First-principles data

pyrochlore lutetium stannate, cerium-for-lutetium substitution (Ce_{Lu}), in the growth limit that most favours this defect
functional: r²SCAN with HSE06 band edges
remark: further charges may be stable
formation energy (EF = Eg/2): -0.42 eV